Compound, Symmetry, Case, Method, Remark, Result
tetragonal FeCo3, I4/mmm, -, r2SCAN + SOC, -, orbital moment of Fe for c-axis magnetisation 0.056 μB; Fe orbital moment for magnetization along the a axis 0.055 μB
Zn4P6N12Te, I-43m, at 600 K, DFT-r2SCAN, -, frequency ω at which the normalized cumulative κL of 100 nm grains reaches 50% 120 cm-1; frequency ω at which the normalized cumulative κL of 100 nm grains reaches 90% 509 cm-1
rhombohedral ScNi3, R-3m, -, r2SCAN + SOC, -, MAE/V -0.38 MJ/m³; magnetocrystalline energy -0.041 meV per magnetic atom
monoclinic MgIn5Te8, C2, -, r2SCAN+rVV10, -, elastic stiffness C13 12.6 GPa
monoclinic BaBi2Ga2O7, C2, -, DFT-r2SCAN, -, root-mean-square displacement of Ba along one axis at 298 K 0.111 Å; root-mean-square displacement of Bi along one axis at 298 K 0.103 Å; root-mean-square displacement of Ga along one axis at 298 K 0.100 Å; root-mean-square displacement of O along one axis at 298 K 0.131 Å
tetragonal Zr2FeCo, P4/mmm, -, r2SCAN + SOC, -, MAE/V 0.069 MJ/m³; magnetocrystalline energy 0.014 meV per magnetic atom
hexagonal Zr2Mo3Ir, P63/mmc, -, DFT-r2SCAN, -, Vzz(Ir) -16.2 ×10²¹ V/m²; iridium electric field gradient (EFG) asymmetry parameter 0.00; unsigned quadrupole coupling constant (QCC) of Ir 319 MHz; highest Ir NQR frequency 159 MHz
interface between YSn3 and GaAs(110), -, -, DFT-r2SCAN, -, specific interface energy γi 0.08 J/m²
monoclinic SrLa2IrO6, P21/c, -, DFT-r2SCAN, -, computed fundamental gap including spin–orbit effects 0.50 eV
monoclinic K2LiBO3, C2, -, DFT-r2SCAN, -, r.m.s. amplitude of vibration of boron parallel to the a axis at 298 K 0.096 Å; b-axis RMS displacement of B at 298 K 0.103 Å; u_rms of B along c at 298 K 0.107 Å; r.m.s. amplitude of vibration of oxygen parallel to the a axis at 298 K 0.124 Å; b-axis RMS displacement of O at 298 K 0.117 Å; u_rms of O along c at 298 K 0.124 Å
orthorhombic RhIr2, Immm, 193Ir nuclear gamma resonance (NGR) spectrum, DFT-r2SCAN, -, quadrupole splitting ΔEQ of Ir -0.33 mm/s; Vzz(Ir) -2.16 ×10²¹ V/m²; iridium electric field gradient (EFG) asymmetry parameter 0.13
Y2Hf2O5Se2, I4/mmm, "F on O's site, site 8g at 0 0.5 0.1, in the growth that favours it most", r2SCAN with HSE06 band edges, -, "defect formation energy ΔHD,q (q = +1, EF = EV) -1.05 eV"
1T-platinum disulfide, -, "Mn-on-Pt substitution, growth conditions giving the lowest defect formation energy", r2SCAN+rVV10 with HSE06 band edges, -, formation energy with the Fermi level at midgap 0.38 eV
orthorhombic Fe2Rh5Ge, Pbam, -, r2SCAN + SOC, -, MAE/V 0.17 MJ/m³; magnetocrystalline energy 0.059 meV per magnetic atom; anisotropy field 0.41 T; magnetic hardness parameter √(K/(μ₀M_s²)) 0.44; upper bound on (BH)_max 215 kJ/m³
tetragonal Cr3RuRh2, P4/mmm, -, DFT-r2SCAN, -, AU 2.2
WMo3Se8, P-6m2, holes, r2SCAN + SOC, "The undoped crystal's own electrons and holes change the coefficient by 10 μV/K or more up to 10¹⁸ per cm³ at 900 K, and the second set's often at heavier doping and lower temperature too. Those values hang on the gap, and on giving electrons and holes the same relaxation time. r2SCAN usually makes a gap too narrow", (S²σ/τ)_max at T = 600 K subject to abs(S) ≥ 100 μV/K 12 ×10¹⁰ W/(m K² s)